DFT results

Compound  Space group  Method  Shear modulus [GPa]  E-modulus [GPa]
Zr5Sn3C  P63/mcm  r2SCAN+rVV10  80  197